Computed values

a free-standing (011) film of 8 cation layers cut from monoclinic (P21/c) Hf0.5Zr0.5O2, Hf and Zr in alternate planes, with 3 × (O replaced by NH) on each face per 38 Å² cell by one-shot HSE06 on r2SCAN+rVV10 orbitals and geometries (remark: not checked against measurements; sensitive to the arrangement of H; the k-mesh can miss a band edge) → ionisation potential referenced to the higher of the two faces' vacuum levels 5.96 eV, ionization potential (IP) at the face with the lower vacuum level 5.93 eV, χ (face with higher E$_{vac}$) 1.19 eV, electron affinity of the surface with the lower vacuum level 1.16 eV, calculated E$_{gap}$ (counting any surface states) 4.8 eV
Mg adatom on free-standing 1L 1H-WSe$_{2}$ with one V_W point defect by RPBE on r2SCAN+rVV10 geometries (remark: the same calculation in r2SCAN+rVV10 missed its lab check) → maximum binding energy over all sites, relative to the free atom (positive = bound) 3.80 eV, energy change from an adatom on the pristine sheet to the most stable site -3.85 eV
low-density amorphous structure of InGaZnO$_{4}$ at 5.53 grams per cubic centimetre, O atom (bonded to 2 In and 2 Zn at 1.90 to 2.21 Å), defect-free quenched configuration #2 by r2SCAN with semicore states (remark: such values missed their lab check; a learned potential made the glass) → ¹⁷O NMR quadrupolar coupling parameter C_Q -1.35 MHz
F atom loss from gaseous PFCl to form PCl by r2SCAN-D4//ωB97X-D3(BJ) (remark: not checked against measurements) → D_0 4.83 eV
BCl$_{3}$(ads) → BCl$_{2}$(ads) + Cl(ads) on the Mo(110) surface by rev-vdW-DF2 (remark: this method missed its lab check) → transition-state energy relative to the adsorbed reactant 0.08 eV, apparent activation barrier, referenced to the gas-phase reactant -2.07 eV
gaseous PCl2(NCO)⁻, doublet, anion of: dichloro(isocyanato)phosphine by ωB97X-D3(BJ) → Hirshfeld charge q(P) 0.14 e, least positive chlorine partial atomic charge (Hirshfeld) -0.47 e, max. Hirshfeld charge on one Cl atom -0.38 e, Hirshfeld charge on the isocyanato ligand -0.29 e, spin population (Hirshfeld) of the phosphorus atom 0.74, minimum stockholder (Hirshfeld) spin population at an individual Cl atom 0.04
a free-standing (110) film of 6 cation layers cut from tetragonal (P42/nmc) HfO2, indexed on a 3.6 × 3.6 × 5.2 Å cell, at +3% biaxial strain, bare, held to its symmetry by r2SCAN+rVV10 (remark: not checked against measurements; keeps its phase only while its symmetry is held) → average metal–oxygen bond distance for surface O bonded to 2 cations 2.06 Å, mean Bader charge q$_{B}$ of μ_2-O at the surface -1.28 e, average metal–oxygen bond distance for surface O bonded to 4 cations 2.27 Å, mean Bader charge q$_{B}$ of μ_4-O at the surface -1.35 e
amorphous phase of In-Ga-Zn-O with 1:1:2 cation stoichiometry, In atom (bonded to 5 O; 1.83 Å from the defect) at an O vacancy (charge 0; the missing O was bonded to 1 In, 1 Ga and 2 Zn; nearest metals Ga at 1.7 Å, Zn at 1.7 Å, In at 1.8 Å, Zn at 2.3 Å and In at 3.4 Å) by r2SCAN (remark: not checked against measurements; a learned potential made the glass; with the core hole its sign may differ) → In 1s XPS binding energy shift (initial-state approximation) referenced to the mean of all In sites in the defect-free film 0.28 eV, ΔE$_{B}$(In 1s, initial state) with respect to the same site in the defect-free cell 0.21 eV
fluorite CaF$_{2}$, substitutional lithium on the calcium site (Li$_\text{Ca}$) by DD-RSH-CAM (remark: this charge state isn't settled) → closest lithium–fluorine distance, charge state +2 1.87 Å, off-center distance of the Li dopant, charge state +2 0.96 Å
solid Rh(C6H8)(C5H4Me) (C6H8 has SMILES C1=CCCC=C1), P21/c molecular solid, 4 f.u. in each primitive cell, hypothetical packing borrowed from the analogous iridium compound by rev-vdW-DF2 → average length of the Rh–C bonds 2.191 Å, closest approach of carbon and hydrogen atoms in different molecules 2.73 Å, intermolecular d$_{min}$(H···H) 2.29 Å, intermolecular d$_{min}$(C···C) 3.56 Å, closest approach of rhodium and carbon atoms in different molecules 4.26 Å
the gas-phase dissociative ionization e⁻ + SiH3O → Si(O)H2⁺ + H + 2 e⁻, parent molecule: siloxy radical by CCSD(T)//ωB97X-D3(BJ) (remark: not checked against measurements) → thermodynamic threshold (T = 0 K) 11.79 eV
dissociation of SiBr$_{3}$N(CH$_{3}$)$_{2}$* into SiBr$_{2}$N(CH$_{3}$)$_{2}$* and Br* on Si-terminated hexagonal MoSi$_{2}$(10-11) by RPBE//rev-vdW-DF2 (remark: the saddle is mainly another motion than the bond's breaking; the reactant is unbound in this method, so this means little) → transition-state energy relative to the adsorbed reactant 0.96 eV
reaction Ru(Me-amd)2(CO)2* → Ru(Me-amd)(CO)2* + Me-amd* on Al-terminated RuAl(100), Me-amd: N,N'-dimethylacetamidinate by RPBE//rev-vdW-DF2 (remark: this method puts whole depositions too far uphill) → reaction energy E$_{rxn}$, non-interacting separate adsorbates -3.47 eV
isolated neutral Co–Se atom pair, lowest-lying state found, measured from the free-atom dissociation limit by scalar-relativistic CCSD(T) (remark: not checked against measurements) → interaction potential at an internuclear distance of 0.25 Å 9484.9 eV, interaction potential at an internuclear distance of 0.8 Å 282.2 eV, interaction potential at an internuclear distance of 1 Å 99.53 eV, interaction potential at an internuclear distance of 1.1 Å 60.17 eV, interaction potential at an internuclear distance of 1.2 Å 36.85 eV, interaction potential at an internuclear distance of 1.3 Å 22.16 eV
attack of HF$_{2}$⁻, accompanied by NH$_{4}$⁺, that cleaves the Si–O bond of Si(OSiH$_{3}$)F$_{2}$-OSiH$_{3}$ (a molecular model of SiO$_{2}$) in water, 1 M pre-complexed etchant, +3 explicit H2O, associative route by PBE0-D3(BJ)/SMD//B3LYP-D4 (remark: this method missed its lab check) → Gibbs free energy of the reactant complex relative to the separated reactants at 25 °C 26.8 kJ mol⁻¹, G(TS1) − G(separated reactants) for Si–F formation at 25 °C 32.5 kJ mol⁻¹, relative free energy ΔG of the adduct IM1 at 25 °C (separated reactants taken as zero) 11.2 kJ mol⁻¹, relative Gibbs energy of TS2 at 25 °C (forming Si–F bond, 3 H transfers, separated reactants = 0) 41.8 kJ mol⁻¹, second-intermediate free energy referenced to the free reactants (adduct, 25 °C) 11.2 kJ mol⁻¹, Gibbs energy ΔG of the Si–O bond-breaking transition state TS3 at 25 °C referenced to infinitely separated reactants 24.3 kJ mol⁻¹
TS2 of the aqueous Si(CH$_{3}$)(OH)$_{2}$-NHSiH$_{3}$ + HF + H$_{3}$O⁺ reaction (Si–N cleavage, cluster model of SiCN), 3 further explicit waters, etchant at 1 mol/L, its parts already together, associative path; at this point: H transfer by ωB97M-V/SMD//B3LYP-D4 → Wiberg bond order (WBO) of the silicon–nitrogen bond to the leaving group 0.39, IAO partial charge of the central Si 1.82 e, IAO-derived partial atomic charge on the N being displaced -0.95 e